Relaxed structures from a DFT study of C on Si's site near the interface of SiO2 on the polar faces of 4H-SiC (model 3)

They can include metastable forms and reference structures, such as a clean host or a free molecule. Learned potentials proposed many of the starting structures, and made any amorphous part.

A periodic cell (C92H8O62Si118), relaxed in r2SCAN:
280
Lattice="11.0972 0 0 -0.4268 11.089 0 -0.2774 0.1456 26.3739" pbc="T T T"
C 4.119 4.498 0.605
C 3.27 7.486 0.591
C 0.034 0.054 0.747
C 8.028 0.791 0.671
C 5.024 1.527 0.7
C 10.126 3.015 0.729
C 7.132 3.767 0.674
C 5.505 9.646 0.68
C 1.953 2.186 0.755
C 1.152 5.223 0.751
C 9.294 5.97 0.793
C 6.309 6.711 0.76
C 0.329 8.173 0.796
C 8.505 8.986 0.822
C 2.412 10.412 0.845
Si 3.711 2.754 1.236
Si 9.768 1.266 1.273
Si 6.734 2.03 1.307
Si 0.72 3.501 1.341
Si 8.845 4.245 1.32
Si 5.846 4.984 1.303
Si 2.864 5.741 1.27
Si 8.025 7.207 1.344
Si 5.008 7.941 1.305
Si 4.187 10.886 1.287
Si -0.108 6.456 1.374
Si 2.026 8.658 1.377
Si 10.225 9.448 1.406
Si 7.169 10.188 1.372
Si 1.62 0.545 1.621
C 9.726 1.278 3.199
C 6.724 2.026 3.197
C 3.717 2.762 3.166
C 0.738 3.502 3.236
C 8.848 4.239 3.214
C 5.857 4.98 3.193
C 2.886 5.73 3.187
C 8.013 7.219 3.23
C 5.007 7.938 3.206
C 7.16 10.169 3.246
C 4.17 10.89 3.206
C -0.101 6.456 3.26
C 2.038 8.665 3.265
C 10.174 9.427 3.283
C 1.611 0.544 3.41
Si 8.434 2.512 3.836
Si 5.434 3.258 3.819
Si 2.452 4.001 3.832
Si 7.572 5.476 3.837
Si 4.589 6.208 3.846
Si 6.301 0.311 3.861
Si 3.341 1.048 3.886
Si 0.307 1.793 3.907
Si 10.55 4.734 3.875
Si 1.609 6.942 3.877
Si 9.724 7.697 3.88
Si 6.721 8.436 3.851
Si 3.743 9.168 3.867
Si 0.766 9.886 3.946
Si 8.877 10.655 3.873
C 8.434 2.514 5.732
C 5.437 3.258 5.717
C 2.452 3.999 5.736
C 7.575 5.48 5.731
C 6.722 8.436 5.745
C 6.306 0.321 5.768
C 3.328 1.044 5.771
C 0.318 1.786 5.785
C 10.544 4.733 5.783
C 4.602 6.201 5.757
C 1.612 6.944 5.771
C 9.72 7.696 5.77
C 3.745 9.172 5.764
C 0.762 9.899 5.818
C 8.869 10.649 5.763
Si 1.609 0.552 6.404
Si 9.71 1.286 6.381
Si 6.73 2.064 6.383
Si 3.735 2.773 6.367
Si 0.744 3.513 6.39
Si 8.82 4.235 6.39
Si 5.893 4.957 6.382
Si 2.893 5.714 6.383
Si -0.102 6.459 6.395
Si 8.007 7.206 6.366
Si 5.02 7.93 6.378
Si 2.043 8.667 6.413
Si 10.143 9.416 6.412
Si 7.156 10.161 6.375
Si 4.176 10.9 6.388
C 3.717 2.771 8.246
C 8.015 7.219 8.247
C 1.604 0.553 8.296
C 9.718 1.278 8.254
C 6.764 2.212 8.294
C 0.724 3.517 8.276
C 8.678 4.197 8.3
C 6.003 4.852 8.299
C 2.911 5.709 8.27
C -0.106 6.451 8.282
C 5.026 7.905 8.264
C 2.04 8.67 8.301
C 10.146 9.42 8.301
C 7.152 10.176 8.259
C 4.186 10.909 8.267
C 7.152 3.757 8.839
Si 10.989 0.057 8.931
Si 8.008 0.837 8.867
Si 5.02 1.581 8.876
Si 2.022 2.284 8.92
Si 10.09 3.002 8.88
Si 4.193 4.46 8.894
Si 1.184 5.23 8.915
Si 9.256 5.961 8.886
Si 6.339 6.673 8.874
Si 3.316 7.429 8.924
Si 0.323 8.188 8.947
Si 8.441 8.933 8.921
Si 5.454 9.654 8.885
Si 2.466 10.409 8.917
C 7.155 3.755 10.489
C 8.006 0.77 10.73
C 4.984 1.538 10.75
C 6.322 6.721 10.744
C 10.981 0.066 10.841
C 2.039 2.289 10.826
C 10.145 2.988 10.751
C 4.139 4.485 10.778
C 1.173 5.241 10.812
C 9.314 5.991 10.763
C 3.3 7.432 10.831
C 8.454 8.909 10.833
C 5.442 9.652 10.767
C 2.454 10.408 10.809
C 0.334 8.21 10.865
Si 6.722 2.039 11.222
Si 5.882 4.977 11.248
Si 8.861 4.245 11.252
Si 1.604 0.561 11.44
Si 9.664 1.294 11.428
Si 0.733 3.515 11.409
Si 8.023 7.163 11.438
Si 5.025 7.92 11.386
Si 7.154 10.143 11.383
Si 4.169 10.895 11.384
Si 3.756 2.78 11.467
Si 2.871 5.701 11.471
Si -0.09 6.479 11.461
Si 2.049 8.699 11.488
Si 10.148 9.439 11.517
C 6.718 2.023 13.04
C 8.887 4.257 13.083
C 5.867 4.982 13.074
C 1.606 0.594 13.322
C 0.703 3.522 13.289
C 5.031 7.886 13.259
C 7.14 10.121 13.257
C 4.192 10.893 13.267
C 9.611 1.306 13.351
C 3.79 2.788 13.444
C 2.868 5.68 13.431
C -0.065 6.49 13.382
C 8.027 7.118 13.364
C 2.081 8.729 13.42
C 10.154 9.466 13.482
Si 6.328 0.357 13.744
Si 0.237 1.8 13.842
Si 8.279 2.663 13.832
Si 4.644 6.136 13.839
Si 6.74 8.363 13.842
Si 3.362 1.031 13.916
Si 5.649 3.309 13.862
Si 10.497 4.76 13.864
Si 7.533 5.269 13.856
Si 2.385 3.921 14.038
Si 1.654 7.003 14.029
Si 9.715 7.688 14.019
Si 3.855 9.168 13.954
Si 8.776 10.669 13.999
Si 0.808 9.999 14.068
C 7.161 3.734 15.081
O 6.46 0.603 15.359
O 3.428 0.851 15.54
O 0.094 1.865 15.456
O 10.173 4.811 15.496
O 4.885 5.925 15.451
H 9.703 7.652 15.502
O 6.702 8.267 15.468
O 4.217 9.154 15.587
O 8.45 10.687 15.634
O 2.048 3.642 15.671
O 1.788 7.22 15.663
O 1.018 10.249 15.715
H 7.168 3.726 16.166
Si 7.098 11.126 16.439
Si 1.015 2.651 16.52
Si 5.538 8.756 16.485
Si 2.405 0.173 16.594
Si 4.716 6.04 17.048
Si 10.499 4.884 17.08
Si 1.869 6.753 17.21
O 1.71 1.453 17.339
O 6.271 9.979 17.26
O 7.901 1.214 17.461
O 0.002 3.438 17.505
O 0.575 5.885 17.451
O 3.177 5.854 17.451
O 5.199 7.534 17.488
O 5.517 4.864 17.791
O 2.734 10.533 17.808
O 9.319 5.489 18.018
O 1.846 7.829 18.418
Si 7.604 1.669 18.961
O 7.042 3.182 19.017
Si 5.727 4.105 19.202
Si 9.631 6.261 19.439
O 10.521 7.635 19.417
Si 2.591 10.528 19.421
O 4.468 3.173 19.621
O 6.533 0.679 19.688
Si 0.923 8.206 19.711
O 9 1.604 19.781
O 1.167 9.819 19.823
O 3.843 9.613 19.917
O 8.183 6.673 20.01
O 3.072 0.934 20.061
O 5.979 5.222 20.34
O 10.424 5.163 20.349
O 5.89 7.875 20.507
Si 3.851 2.18 20.757
Si 6.777 6.554 20.787
Si 4.785 8.933 21.042
O 1.369 7.618 21.166
Si 6.283 0.601 21.302
Si 9.057 1.687 21.389
O 5.033 1.548 21.671
O 2.924 3.048 21.75
O 9.419 3.183 21.832
Si 10.36 4.491 21.818
O 5.585 10.161 21.757
O 10.13 0.654 22.006
O 7.608 1.233 21.985
O 3.824 8.125 22.049
O 2.803 5.696 22.095
Si 2.476 7.273 22.299
O 0.698 4.142 22.444
O 7.109 6.388 22.368
Si 2.301 4.251 22.625
O 9.646 5.565 22.771
O 8.738 9.637 23.261
Si 8.258 5.997 23.428
Si 9.501 11.057 23.448
O 2.018 7.597 23.858
O -0.127 11.02 24.118
O 2.709 4.185 24.209
O 8.666 7.277 24.309
Si 8.057 8.74 24.426
O 9.029 0.833 24.467
O 7.773 4.908 24.491
O 6.45 8.617 24.527
O 5.28 4.136 24.609
O 7.138 2.43 24.664
O 3.958 9.113 24.69
O 5.959 11.103 24.669
O 4.076 6.407 24.761
Si 3.916 4.823 25.11
Si 3.166 7.733 25.053
Si 7.591 0.992 25.192
Si 6.759 3.88 25.195
Si 5.384 9.675 25.197
Si 0.821 0.394 25.567
O 1.358 1.97 25.707
O 8.539 9.438 25.795
O 1.746 10.551 25.793
H 4.752 1.653 25.975
H 9.884 3.186 26.004
H 0.821 5.363 26.026
H 6.048 6.858 26.039
H 9.055 6.132 26.078
H 0.052 8.326 26.072

A periodic cell (C92H8O62Si118, charge +1, net moment 1 μB), relaxed in r2SCAN:
280
Lattice="11.0972 0 0 -0.4268 11.089 0 -0.2774 0.1456 26.3739" pbc="T T T"
C 4.13 4.5 0.601
C 3.282 7.489 0.589
C 0.044 0.059 0.744
C 8.038 0.793 0.668
C 5.036 1.529 0.696
C 1.965 2.188 0.744
C 10.135 3.019 0.723
C 7.142 3.77 0.67
C 1.164 5.228 0.743
C 5.514 9.649 0.679
C 9.304 5.974 0.79
C 6.319 6.714 0.759
C 0.341 8.181 0.787
C 8.514 8.988 0.822
C 2.423 10.416 0.842
Si 3.722 2.756 1.223
Si 9.777 1.269 1.265
Si 6.745 2.033 1.298
Si 0.733 3.503 1.323
Si 8.854 4.249 1.311
Si 5.856 4.986 1.293
Si 2.877 5.745 1.261
Si 8.035 7.21 1.34
Si 5.018 7.944 1.3
Si 4.199 10.889 1.281
Si -0.096 6.464 1.357
Si 2.038 8.663 1.368
Si 10.235 9.453 1.398
Si 7.178 10.192 1.367
Si 1.63 0.549 1.613
C 9.735 1.283 3.199
C 6.735 2.03 3.195
C 3.728 2.763 3.159
C 0.755 3.503 3.222
C 8.862 4.244 3.214
C 5.869 4.982 3.19
C 2.899 5.734 3.183
C -0.086 6.467 3.246
C 8.023 7.222 3.232
C 5.019 7.94 3.207
C 7.169 10.174 3.248
C 4.182 10.893 3.208
C 2.051 8.672 3.261
C 10.184 9.431 3.281
C 1.62 0.548 3.407
Si 8.444 2.516 3.828
Si 5.441 3.259 3.803
Si 2.466 4.004 3.817
Si 10.576 4.743 3.843
Si 7.581 5.48 3.829
Si 4.602 6.211 3.839
Si 6.731 8.441 3.849
Si 6.312 0.317 3.857
Si 3.35 1.05 3.878
Si 0.317 1.798 3.897
Si 1.624 6.949 3.864
Si 9.735 7.702 3.872
Si 3.755 9.171 3.861
Si 0.775 9.889 3.938
Si 8.887 10.658 3.868
C 8.44 2.525 5.741
C 5.437 3.256 5.707
C 2.47 4.002 5.727
C 10.593 4.749 5.743
C 7.585 5.479 5.739
C 6.732 8.442 5.749
C 6.315 0.332 5.778
C 3.333 1.043 5.77
C 0.325 1.792 5.783
C 4.62 6.198 5.763
C 1.633 6.954 5.763
C 9.73 7.698 5.768
C 3.76 9.173 5.764
C 0.77 9.901 5.816
C 8.877 10.655 5.764
Si 8.874 4.253 6.335
Si 1.613 0.553 6.399
Si 9.717 1.291 6.377
Si 6.725 2.082 6.37
Si 3.738 2.77 6.355
Si 0.767 3.517 6.375
Si 5.898 4.94 6.368
Si 2.904 5.718 6.37
Si -0.078 6.474 6.38
Si 8.016 7.21 6.363
Si 5.035 7.93 6.378
Si 2.056 8.674 6.407
Si 10.151 9.42 6.407
Si 7.165 10.169 6.375
Si 4.183 10.9 6.382
C 3.722 2.763 8.244
C 9.059 4.315 8.179
C 8.018 7.215 8.249
C 1.602 0.551 8.297
C 9.713 1.291 8.255
C 6.724 2.243 8.317
C 0.781 3.517 8.268
C 5.988 4.803 8.32
C 2.913 5.719 8.265
C -0.057 6.493 8.273
C 5.04 7.892 8.269
C 2.056 8.679 8.3
C 10.147 9.423 8.302
C 7.151 10.192 8.265
C 4.184 10.895 8.266
Si 10.984 0.057 8.933
Si 8.008 0.845 8.892
Si 4.966 1.542 8.894
Si 2.032 2.273 8.922
Si 10.168 2.994 8.871
Si 4.128 4.453 8.91
Si 1.192 5.239 8.915
Si 9.322 6.02 8.877
Si 6.347 6.665 8.898
Si 3.322 7.436 8.929
Si 0.344 8.21 8.948
Si 8.441 8.94 8.926
Si 5.459 9.647 8.893
Si 2.461 10.406 8.922
C 6.759 3.638 8.962
C 7.058 3.724 10.456
C 7.999 0.765 10.746
C 10.133 2.986 10.737
C 9.304 5.992 10.749
C 10.974 0.066 10.844
C 4.965 1.525 10.757
C 2.03 2.288 10.828
C 4.117 4.484 10.782
C 1.164 5.242 10.812
C 6.316 6.72 10.758
C 3.293 7.432 10.835
C 8.449 8.908 10.837
C 5.436 9.649 10.774
C 2.444 10.405 10.812
C 0.328 8.211 10.867
Si 8.854 4.246 11.219
Si 6.701 1.998 11.251
Si 5.844 4.998 11.276
Si 1.596 0.557 11.448
Si 9.661 1.29 11.437
Si 0.724 3.518 11.414
Si 8.019 7.166 11.447
Si 5.014 7.922 11.401
Si 7.147 10.133 11.398
Si 4.156 10.881 11.4
Si 3.741 2.776 11.486
Si 2.853 5.707 11.484
Si -0.096 6.481 11.467
Si 2.04 8.697 11.498
Si 10.142 9.439 11.525
C 8.857 4.25 13.047
C 6.7 2.015 13.055
C 5.848 4.979 13.086
C 1.595 0.593 13.326
C 0.686 3.521 13.288
C 5.019 7.883 13.269
C 7.129 10.115 13.267
C 4.18 10.889 13.278
C 9.6 1.305 13.353
C 2.853 5.679 13.435
C -0.078 6.487 13.385
C 8.018 7.114 13.367
C 2.07 8.729 13.424
C 3.776 2.785 13.452
C 10.144 9.465 13.486
Si 6.314 0.344 13.764
Si 0.227 1.797 13.849
Si 8.267 2.66 13.83
Si 3.348 1.027 13.929
Si 5.635 3.305 13.877
Si 10.473 4.755 13.857
Si 7.521 5.268 13.854
Si 4.625 6.137 13.858
Si 6.729 8.356 13.857
Si 2.367 3.92 14.047
Si 1.643 7.004 14.039
Si 9.705 7.687 14.027
Si 3.842 9.165 13.969
Si 8.766 10.666 14.01
Si 0.797 9.998 14.079
C 7.16 3.736 15.079
O 6.452 0.599 15.372
O 3.413 0.849 15.549
O 0.08 1.863 15.458
O 10.12 4.791 15.479
O 4.871 5.913 15.461
H 9.693 7.65 15.509
O 6.69 8.253 15.479
O 4.213 9.155 15.594
O 8.441 10.684 15.639
O 2.029 3.64 15.671
O 1.801 7.235 15.662
O 1.005 10.25 15.719
H 7.172 3.732 16.164
Si 0.997 2.651 16.528
Si 5.528 8.748 16.5
Si 7.091 11.122 16.456
Si 2.39 0.172 16.608
Si 10.466 4.885 17.067
Si 4.696 6.029 17.064
Si 1.854 6.751 17.211
O 1.693 1.455 17.344
O 6.267 9.97 17.267
O 3.154 5.838 17.448
O 0.544 5.896 17.39
O 7.897 1.214 17.467
O -0.021 3.446 17.497
O 5.175 7.526 17.495
O 5.502 4.857 17.801
O 2.718 10.528 17.815
O 9.299 5.49 18.012
O 1.831 7.813 18.425
Si 7.601 1.67 18.97
O 7.036 3.182 19.017
Si 5.718 4.097 19.214
Si 9.616 6.253 19.442
O 10.51 7.624 19.417
Si 2.582 10.521 19.433
O 4.461 3.163 19.627
O 6.533 0.676 19.692
Si 0.91 8.197 19.72
O 8.999 1.608 19.785
O 1.158 9.809 19.828
O 3.838 9.607 19.916
O 8.171 6.663 20.014
O 3.063 0.926 20.07
O 10.415 5.148 20.337
O 5.968 5.214 20.352
O 5.88 7.867 20.506
Si 3.846 2.171 20.766
Si 6.766 6.548 20.794
Si 4.779 8.929 21.044
O 1.356 7.608 21.173
Si 6.283 0.595 21.306
Si 9.057 1.685 21.393
O 5.031 1.541 21.677
O 2.922 3.041 21.76
O 9.414 3.182 21.841
Si 10.357 4.488 21.813
O 5.582 10.153 21.759
O 10.136 0.655 22.003
O 7.61 1.223 21.989
O 2.804 5.692 22.096
O 3.815 8.126 22.052
Si 2.471 7.268 22.3
O 0.696 4.144 22.442
O 7.103 6.393 22.375
Si 2.298 4.249 22.625
O 9.645 5.573 22.757
O 8.746 9.637 23.261
Si 8.262 6.002 23.424
Si 9.511 11.056 23.443
O 2.021 7.592 23.864
O -0.116 11.015 24.114
O 2.709 4.189 24.211
O 8.675 7.277 24.311
Si 8.066 8.74 24.424
O 9.044 0.832 24.469
O 7.783 4.913 24.493
O 6.459 8.617 24.531
O 5.287 4.133 24.606
O 7.152 2.431 24.663
O 3.966 9.116 24.689
O 5.968 11.105 24.668
O 4.09 6.409 24.76
Si 3.176 7.734 25.046
Si 3.923 4.825 25.1
Si 7.604 0.993 25.185
Si 6.769 3.881 25.186
Si 5.393 9.676 25.191
Si 0.832 0.395 25.557
O 1.369 1.971 25.7
O 8.548 9.439 25.796
O 1.759 10.555 25.791
H 4.766 1.652 25.971
H 9.889 3.188 25.998
H 0.84 5.37 26.017
H 6.059 6.863 26.038
H 9.057 6.138 26.074
H 0.065 8.34 26.062

A periodic cell (C92H8O62Si118, charge +2), relaxed in r2SCAN:
280
Lattice="11.0972 0 0 -0.4268 11.089 0 -0.2774 0.1456 26.3739" pbc="T T T"
C 4.12 4.502 0.597
C 3.272 7.493 0.584
C 0.032 0.052 0.74
C 8.027 0.79 0.663
C 5.025 1.53 0.689
C 1.96 2.172 0.73
C 10.128 3.012 0.72
C 7.132 3.768 0.666
C 1.157 5.219 0.741
C 5.505 9.649 0.674
C 9.296 5.969 0.784
C 6.308 6.712 0.752
C 0.33 8.172 0.784
C 8.504 8.983 0.806
C 2.416 10.425 0.825
Si 3.717 2.765 1.227
Si 9.756 1.266 1.267
Si 6.735 2.034 1.297
Si 0.71 3.507 1.339
Si 8.839 4.247 1.31
Si 5.846 4.986 1.293
Si 2.867 5.746 1.264
Si 8.021 7.207 1.334
Si 5.008 7.945 1.297
Si 4.195 10.891 1.283
Si -0.113 6.455 1.366
Si 2.021 8.654 1.371
Si 10.217 9.444 1.399
Si 7.165 10.191 1.363
Si 1.599 0.542 1.623
C 9.727 1.276 3.194
C 6.724 2.025 3.19
C 3.717 2.762 3.157
C 0.742 3.499 3.228
C 8.851 4.237 3.207
C 5.858 4.98 3.186
C 2.887 5.732 3.181
C 8.015 7.218 3.223
C 5.009 7.938 3.2
C 7.162 10.167 3.24
C 4.172 10.891 3.202
C -0.098 6.455 3.253
C 2.04 8.67 3.257
C 10.175 9.426 3.276
C 1.611 0.543 3.407
Si 8.431 2.514 3.831
Si 5.435 3.26 3.813
Si 2.455 4.005 3.828
Si 7.57 5.477 3.831
Si 4.59 6.211 3.841
Si 6.72 8.437 3.847
Si 6.302 0.312 3.856
Si 3.343 1.05 3.881
Si 0.302 1.795 3.906
Si 10.546 4.736 3.87
Si 1.609 6.943 3.873
Si 9.72 7.697 3.876
Si 3.745 9.17 3.862
Si 0.762 9.885 3.946
Si 8.874 10.654 3.869
C 8.435 2.513 5.727
C 5.438 3.257 5.711
C 2.454 3.998 5.732
C 7.576 5.479 5.726
C 6.724 8.434 5.742
C 6.308 0.319 5.764
C 3.329 1.043 5.767
C 0.319 1.786 5.782
C 10.546 4.732 5.778
C 4.604 6.199 5.753
C 1.614 6.945 5.766
C 9.722 7.695 5.765
C 3.747 9.171 5.759
C 0.763 9.898 5.816
C 8.871 10.647 5.761
Si 1.613 0.551 6.404
Si 9.712 1.284 6.38
Si 6.732 2.062 6.379
Si 3.738 2.771 6.365
Si 0.748 3.512 6.39
Si 8.822 4.233 6.388
Si 5.895 4.955 6.379
Si 2.897 5.712 6.381
Si -0.098 6.458 6.393
Si 8.01 7.204 6.365
Si 5.023 7.927 6.377
Si 2.047 8.665 6.412
Si 10.146 9.414 6.412
Si 7.158 10.158 6.373
Si 4.179 10.897 6.385
C 3.718 2.771 8.243
C 8.016 7.217 8.245
C 1.605 0.554 8.295
C 9.717 1.279 8.252
C 6.764 2.214 8.29
C 0.726 3.518 8.274
C 8.676 4.196 8.298
C 6.002 4.853 8.295
C 2.911 5.709 8.268
C -0.106 6.45 8.28
C 5.026 7.904 8.261
C 2.041 8.669 8.299
C 10.146 9.419 8.301
C 7.152 10.173 8.257
C 4.187 10.909 8.263
C 7.161 3.748 8.844
Si 10.992 0.055 8.937
Si 8.01 0.829 8.87
Si 5.021 1.576 8.878
Si 2.026 2.281 8.924
Si 10.097 3 8.883
Si 4.196 4.457 8.895
Si 1.188 5.229 8.919
Si 9.26 5.961 8.89
Si 6.342 6.671 8.876
Si 3.319 7.426 8.927
Si 8.445 8.93 8.926
Si 5.455 9.649 8.888
Si 2.468 10.406 8.921
Si 0.327 8.186 8.952
C 7.158 3.752 10.481
C 8.005 0.769 10.729
C 4.981 1.537 10.748
C 6.324 6.72 10.742
C 10.98 0.066 10.842
C 2.038 2.29 10.826
C 10.145 2.987 10.751
C 4.138 4.485 10.776
C 1.174 5.242 10.812
C 9.316 5.993 10.764
C 3.298 7.432 10.831
C 8.455 8.909 10.834
C 5.441 9.65 10.766
C 2.452 10.409 10.808
C 0.334 8.211 10.866
Si 6.715 2.042 11.228
Si 8.857 4.251 11.259
Si 5.878 4.981 11.255
Si 9.658 1.297 11.44
Si 0.73 3.52 11.42
Si 8.019 7.166 11.449
Si 5.021 7.921 11.396
Si 7.149 10.143 11.393
Si 4.166 10.897 11.393
Si 1.601 0.564 11.45
Si 3.753 2.783 11.478
Si 2.868 5.705 11.483
Si -0.091 6.483 11.474
Si 2.047 8.702 11.498
Si 10.145 9.442 11.53
C 6.72 2.021 13.04
C 8.888 4.254 13.083
C 5.87 4.979 13.074
C 1.606 0.595 13.325
C 0.702 3.522 13.291
C 5.031 7.882 13.262
C 7.14 10.117 13.26
C 4.194 10.892 13.269
C 9.61 1.304 13.355
C 3.792 2.786 13.445
C 2.869 5.678 13.432
C -0.062 6.49 13.389
C 8.03 7.114 13.368
C 2.082 8.731 13.42
C 10.155 9.466 13.485
Si 6.326 0.355 13.757
Si 8.272 2.668 13.845
Si 3.36 1.03 13.929
Si 0.235 1.802 13.856
Si 5.647 3.309 13.873
Si 10.493 4.761 13.88
Si 7.531 5.27 13.87
Si 4.642 6.135 13.856
Si 6.737 8.361 13.857
Si 1.657 7.008 14.043
Si 9.715 7.69 14.034
Si 3.854 9.169 13.966
Si 8.773 10.668 14.014
Si 2.382 3.922 14.052
Si 0.808 10.001 14.082
C 7.155 3.74 15.088
O 6.467 0.608 15.363
O 3.427 0.847 15.545
O 0.088 1.871 15.463
O 10.149 4.801 15.498
O 4.888 5.915 15.457
H 9.701 7.655 15.515
O 6.697 8.26 15.476
O 4.221 9.158 15.588
O 8.447 10.681 15.639
O 2.046 3.639 15.673
O 1.807 7.237 15.664
O 1.018 10.252 15.719
H 7.159 3.731 16.173
Si 1.011 2.653 16.535
Si 5.535 8.754 16.5
Si 7.098 11.127 16.455
Si 2.406 0.172 16.61
Si 10.486 4.888 17.087
Si 4.71 6.032 17.061
Si 1.867 6.757 17.216
O 1.709 1.454 17.343
O 6.269 9.979 17.264
O 3.167 5.842 17.441
O 0.56 5.903 17.411
O 7.905 1.22 17.462
O 0 3.448 17.51
O 5.185 7.53 17.491
O 5.515 4.86 17.798
O 2.734 10.528 17.815
O 9.31 5.492 18.021
O 1.846 7.824 18.425
Si 7.606 1.672 18.967
O 7.041 3.183 19.017
Si 5.725 4.101 19.212
Si 9.623 6.265 19.445
O 10.518 7.634 19.413
Si 2.59 10.526 19.433
O 4.466 3.17 19.626
O 6.542 0.675 19.691
Si 0.916 8.207 19.714
O 9.005 1.611 19.781
O 1.164 9.818 19.825
O 3.841 9.61 19.922
O 8.178 6.676 20.017
O 3.071 0.932 20.068
O 5.978 5.218 20.35
O 10.42 5.163 20.348
O 5.881 7.871 20.509
Si 3.855 2.175 20.763
Si 6.771 6.554 20.791
Si 4.782 8.932 21.047
O 1.36 7.614 21.168
Si 6.289 0.595 21.303
Si 9.06 1.692 21.387
O 5.041 1.546 21.675
O 2.931 3.041 21.764
O 9.412 3.187 21.841
Si 10.358 4.491 21.815
O 5.586 10.156 21.766
O 10.142 0.664 22.003
O 7.619 1.219 21.991
O 2.806 5.694 22.099
O 3.818 8.129 22.06
Si 2.473 7.271 22.29
O 0.696 4.138 22.443
O 7.107 6.396 22.375
Si 2.297 4.248 22.617
O 9.652 5.568 22.774
O 8.734 9.637 23.253
Si 8.263 6.003 23.421
Si 9.501 11.054 23.43
O 2.016 7.59 23.86
O -0.124 11.003 24.113
O 2.699 4.19 24.212
O 8.671 7.278 24.317
Si 8.058 8.737 24.414
O 9.047 0.824 24.477
O 7.774 4.923 24.499
O 6.451 8.618 24.533
O 5.278 4.124 24.607
O 7.157 2.435 24.659
O 3.952 9.123 24.693
O 5.96 11.109 24.666
O 4.092 6.41 24.765
Si 3.171 7.731 25.032
Si 3.916 4.824 25.09
Si 7.6 0.993 25.174
Si 6.763 3.883 25.177
Si 5.384 9.679 25.181
Si 0.804 0.387 25.553
O 1.378 1.961 25.714
O 8.543 9.437 25.791
O 1.764 10.588 25.797
H 4.754 1.654 25.964
H 9.886 3.183 25.995
H 0.829 5.357 26.016
H 6.049 6.86 26.03
H 9.053 6.136 26.068
H 0.048 8.322 26.059
